First-principles data

DFT (r2SCAN) run on Ti₂GaC MAX phase finished: ρ = 5.41 g/cm³, decomposition energy (negative if stable) = -18 meV/atom, cohesive energy = 5.81 eV/atom, D(EF) = 0.31 per eV per atom
DFT (r2SCAN) run on Tb₄Pt₃Cu (space group Pm) finished: ρ = 12.13 g/cm³, decomposition energy (negative if stable) = -3 meV/atom, D(EF) = 0.56 per eV per atom
DFT (r2SCAN) run on HfZn (space group Pm-3m) finished: ρ = 11.48 g/cm³, cohesive energy = 4.15 eV/atom, D(EF) = 0.232 per eV per atom
DFT (r2SCAN) run on AgHg₂GaSe₄ (space group I4̄2m) finished: ρ = 6.84 g/cm³, decomposition energy (negative if stable) = 6 meV/atom, cohesive energy = 2.49 eV/atom, D(EF) = 0.00 per eV per atom
DFT (PBEsol) run on Sr₂ZnS₃ (space group Pnma) finished: ρ = 4.09 g/cm³, decomposition energy (negative if stable) = 23 meV/atom
DFT (r2SCAN) run on MnGaSi (space group P4/nmm) finished: ρ = 6.02 g/cm³, decomposition energy (negative if stable) = 55 meV/atom, cohesive energy = 3.75 eV/atom, D(EF) = 0.31 per eV per atom
r2SCAN+rVV10 run on SmCd₂Pb (space group P4/mmm) finished: ρ = 9.69 g/cm³, decomposition energy (negative if stable) = -12 meV/atom, D(EF) = 0.33 per eV per atom
DFT (r2SCAN) run on Pt₉Ag₁₇Tl (space group R3m), no spin finished: ρ = 14.10 g/cm³, cohesive energy = 3.82 eV/atom, D(EF) = 0.353 per eV per atom